Q: What does r2SCAN+U give for Rb4LaNp3O12 (rubidium lanthanum neptunium oxide) in #12?
A: The distance between the nearest neptunium and oxygen atoms is 1.95 Å, the distance between the nearest lanthanum and oxygen atoms is 2.38 Å and the distance between the nearest rubidium and oxygen atoms is 3.08 Å.

Task: estimate the r2SCAN+U+rVV10 result for ScVCl6 (scandium vanadium chloride) in #15.
Answer: distance between the nearest vanadium and chlorine atoms 2.39 Å and distance between the nearest scandium and chlorine atoms 2.48 Å

Task: estimate the r2SCAN result for Ca3C3S in #8.
Answer: d_NN(C–C) 1.33 Å, distance between the nearest calcium and carbon atoms 2.34 Å and distance between the nearest calcium and sulfur atoms 2.82 Å

Q: What does r2SCAN give for Zr3FeB7 in Cmcm?
A: The d_NN(B–B) is 1.76 Å, the distance between the nearest iron and boron atoms is 2.22 Å and the distance between the nearest zirconium and boron atoms is 2.48 Å.

Q: What does r2SCAN+rVV10 give for Rb3ZnBr6 (rubidium zinc bromide) in #36?
A: The distance between the nearest zinc and bromine atoms is 2.39 Å, the d_NN(Br–Br) is 3.03 Å and the distance between the nearest rubidium and bromine atoms is 3.26 Å.

Q: What does r2SCAN+rVV10 give for C10H14MnN8O2 in #2?
A: The distance between the nearest carbon and hydrogen atoms is 1.09 Å, the distance between the nearest carbon and nitrogen atoms is 1.17 Å, the distance between the nearest carbon and oxygen atoms is 1.25 Å and the distance between the nearest manganese and nitrogen atoms is 2.17 Å.

Q: What does r2SCAN+U give for KCaMoF6 in P-31c?
A: The distance between the nearest molybdenum and fluorine atoms is 2.07 Å, the distance between the nearest calcium and fluorine atoms is 2.27 Å and the distance between the nearest potassium and fluorine atoms is 2.65 Å.

Task: estimate the r2SCAN+U result for Rb2GaPuBr6 (rubidium gallium plutonium bromide) in #14.
Answer: distance between the nearest plutonium and bromine atoms 2.87 Å, distance between the nearest gallium and bromine atoms 3.06 Å and distance between the nearest rubidium and bromine atoms 3.46 Å